Simulation summary

When a free-standing (-111) film of 5 cation layers cut from monoclinic (P21/c) Hf0.5Zr0.5O2 (Hf and Zr in alternate planes, with 2 × (O replaced by 2 F) on each face per 44 Å² cell) is calculated with one-shot HSE06 on r²SCAN+rVV10 orbitals and geometries (remark: not checked against measurements; the k-mesh can miss a band edge), the ionisation energy (face with the higher vacuum level) is 9.92 eV, the ionisation energy (face with the lower vacuum level) is 9.05 eV, the electron affinity (face with the higher vacuum level) is 4.38 eV, the electron affinity (face with the lower vacuum level) is 3.51 eV and the calculated band gap (counting any surface states) is 5.54 eV. When a theta-Al2O3 (100) slab model (space group C2/m, 6 cation layers, no substrate) (indexed on a 11.8 × 2.9 × 5.6 Å cell, 2×1 cell, with 1 NH3 taken up on each face per 33 Å² cell) is calculated with one-shot HSE06 on r²SCAN+rVV10 orbitals and geometries (remark: this method missed its lab check; sensitive to the arrangement of H; the k-mesh can miss a band edge), the ionisation energy (from the bulk band edge, mean of both faces) is 5.20 eV. We ran r²SCAN+rVV10 on free-standing SnO2(001) (α-PbO2-type parent phase, Pbcn, No. 60, thickness of 4 cation layers) (indexed on a 4.7 × 5.7 × 5.2 Å cell, bare) (remark: the same calculation in HSE06 missed its lab check; it may have no barrier to the lower form; only metastable; the k-mesh can miss a band edge) and found that its ionisation energy (from the bulk band edge, face with the higher vacuum level) is 8.49 eV and its ionisation energy (from the bulk band edge, face with the lower vacuum level) is 8.30 eV. When the 3-cation-layer free-standing (0001) slab of hexagonal wurtzite ZnO (P63mc) (2×2 cell, with 1 × (O²⁻ added on the positive face and O²⁻ taken off on the negative face) per 36 Å² cell) is calculated with one-shot HSE06 on r²SCAN+rVV10 orbitals and geometries (remark: not checked against measurements; the k-mesh can miss a band edge), the ionisation energy (polarization's positive face) is 6.95 eV, the ionisation energy (polarization's negative face) is 7.10 eV, the electron affinity (polarization's positive face) is 5.24 eV, the electron affinity (polarization's negative face) is 5.39 eV and the calculated band gap (counting any surface states) is 1.71 eV. When a freestanding HfO2 membrane with (101) faces and 8 cation layers, derived from the polar oIII polymorph (Pca2_1) (polar axis c, with 1 × (O added as a peroxide) on each face per 36 Å² cell) is calculated with one-shot HSE06 on r²SCAN+rVV10 orbitals and geometries (remark: not checked against measurements; it may have no barrier to the lower form; only metastable; the k-mesh can miss a band edge), the ionisation energy (polarization's positive face) is 5.63 eV, the ionisation energy (polarization's negative face) is 7.79 eV, the electron affinity (polarization's positive face) is 2.06 eV, the electron affinity (polarization's negative face) is 4.21 eV and the calculated band gap (counting any surface states) is 3.57 eV. When an unsupported 6-cation-layer ZrO2 (010) slab cleaved from the antipolar Pbca phase (indexed on a 10.1 × 5.3 × 5.1 Å cell, at +1.5% biaxial strain, bare) is calculated with r²SCAN+rVV10 (remark: the same calculation in HSE06 missed its lab check; the k-mesh can miss a band edge), the ionisation energy (from the bulk band edge, mean of both faces) is 8.75 eV. We ran one-shot HSE06 on r²SCAN+rVV10 orbitals and geometries on a free-standing (110) film of 5 cation layers cut from α-PbO2-type (Pbcn) TiO2 (indexed on a 4.5 × 5.5 × 4.9 Å cell, bare) (remark: not checked against measurements; the k-mesh can miss a band edge) and found that its ionisation energy (mean of both faces) is 8.20 eV. We ran one-shot HSE06 on r²SCAN+rVV10 orbitals and geometries on the 6-cation-layer free-standing (0001) slab of hexagonal wurtzite GaN (P63mc) (2×2 cell, with 3 × (OH⁻ added on the positive face and H⁺ added on the negative face) per 35 Å² cell) (remark: this method missed its lab check; sensitive to the arrangement of H; the k-mesh can miss a band edge) and found that its ionisation energy (from the bulk band edge, polarization's positive face) is 7.53 eV and its ionisation energy (from the bulk band edge, polarization's negative face) is 4.82 eV.